First-principles data

| formula | space group | case | theory | result |
|---|---|---|---|---|
| CaPt2GaSi | P4/nmm, #129 | - | MACE-MPA-0 (machine-learned potential) | elastic constant C44 30.72 GPa; Poisson's ratio (Hill average) 0.427; longitudinal speed of sound in a polycrystal 3.526 km/s; transverse speed of sound in a polycrystal 1.258 km/s; elastic Debye temperature 161.1 K |
| La2NiCdO6 | R-3, #148 | - | CHGNet 0.3.0 (machine-learned potential) | elastic constant C44 22.30 GPa; Poisson's ratio (Hill average) 0.388; longitudinal speed of sound in a polycrystal 5.000 km/s; transverse speed of sound in a polycrystal 2.143 km/s; elastic Debye temperature 307.2 K |
| AlPd6Te | P4/mmm, #123 | with the lattice vectors of ScPd6Te | PET-OMat-S (machine-learned potential) | elastic constant C44 29.83 GPa; Poisson's ratio (Hill average) 0.407; longitudinal speed of sound in a polycrystal 3.962 km/s; transverse speed of sound in a polycrystal 1.570 km/s; elastic Debye temperature 207.8 K |
| Ag8Ge | I4/mmm | - | PET-MAD-S 1.6 (machine-learned potential) | elastic constant C44 34.61 GPa; Poisson's ratio (Hill average) 0.380; longitudinal speed of sound in a polycrystal 3.449 km/s; transverse speed of sound in a polycrystal 1.517 km/s; elastic Debye temperature 196.5 K |
| Pt5CuAl4 | P4/mmm | - | PET-OMat-S (machine-learned potential) | elastic constant C44 70.60 GPa; Poisson's ratio (Hill average) 0.398 |
| FrLiHgTe2 | I-4m2, #119 | - | PET-MAD-S 1.6 (machine-learned potential) | elastic constant C44 12.36 GPa; Poisson's ratio (Hill average) 0.258; longitudinal speed of sound in a polycrystal 2.424 km/s; transverse speed of sound in a polycrystal 1.385 km/s; elastic Debye temperature 139.7 K |
| AgInSiSe4 | I-4 | - | PET-OMAD-S (machine-learned potential) | elastic constant C44 24.95 GPa; Poisson's ratio (Hill average) 0.258; longitudinal speed of sound in a polycrystal 3.347 km/s; transverse speed of sound in a polycrystal 1.911 km/s; elastic Debye temperature 216.6 K |
| VPt3 | P63/mmc, #194 | - | MACE-MPA-0 (machine-learned potential) | elastic constant C44 60.49 GPa; Poisson's ratio (Hill average) 0.334; longitudinal speed of sound in a polycrystal 4.481 km/s; transverse speed of sound in a polycrystal 2.237 km/s; elastic Debye temperature 303.6 K |
| Ni7Pd2 | P-31m, #162 | - | MACE-MPA-0 (machine-learned potential) | elastic constant C44 73.68 GPa; Poisson's ratio (Hill average) 0.318; longitudinal speed of sound in a polycrystal 5.617 km/s; transverse speed of sound in a polycrystal 2.904 km/s; elastic Debye temperature 422.0 K |
| Ca3AlO4F | I4/mcm, #140 | - | SevenNet-l3i5 (machine-learned potential) | elastic constant C44 57.80 GPa; Poisson's ratio (Hill average) 0.260; longitudinal speed of sound in a polycrystal 7.270 km/s; transverse speed of sound in a polycrystal 4.141 km/s; elastic Debye temperature 590.1 K |
| Ru4NiCu5 | P3m1, #156 | - | MACE-MPA-0 (machine-learned potential) | elastic constant C44 66.53 GPa; Poisson's ratio (Hill average) 0.318; longitudinal speed of sound in a polycrystal 5.385 km/s; transverse speed of sound in a polycrystal 2.782 km/s; elastic Debye temperature 396.3 K |
| MgScAlTe4 | I-4, #82 | - | PET-OMAD-S (machine-learned potential) | elastic constant C44 12.21 GPa; Poisson's ratio (Hill average) 0.315; longitudinal speed of sound in a polycrystal 2.946 km/s; transverse speed of sound in a polycrystal 1.531 km/s; elastic Debye temperature 159.0 K |
| CrRhF6 | P-31c, #163 | - | MACE-MPA-0 (machine-learned potential) | elastic constant C44 60.54 GPa; Poisson's ratio (Hill average) 0.201; longitudinal speed of sound in a polycrystal 5.028 km/s; transverse speed of sound in a polycrystal 3.076 km/s; elastic Debye temperature 437.8 K |
| NbNi4Co | F-43m, #216 | - | DFT-PBEsol | elastic constant C44 131.3 GPa; largest spin moment on one atom 1.390 μB; Poisson's ratio (Hill average) 0.280; longitudinal speed of sound in a polycrystal 6.535 km/s; transverse speed of sound in a polycrystal 3.612 km/s; elastic Debye temperature 530.4 K |
| CdGd3O | R-3m, #166 | - | SevenNet-0 (machine-learned potential) | elastic constant C44 30.85 GPa; highest zone-centre vibration of the computed cell 270.5 cm⁻¹; Poisson's ratio (Hill average) 0.322; longitudinal speed of sound in a polycrystal 3.420 km/s; transverse speed of sound in a polycrystal 1.754 km/s; elastic Debye temperature 205.8 K |
| In2Ga5Bi7 | R3m, #160 | - | MACE-MPA-0 (machine-learned potential) | elastic constant C44 10.66 GPa; Poisson's ratio (Hill average) 0.346; longitudinal speed of sound in a polycrystal 2.785 km/s; transverse speed of sound in a polycrystal 1.352 km/s; elastic Debye temperature 139.2 K |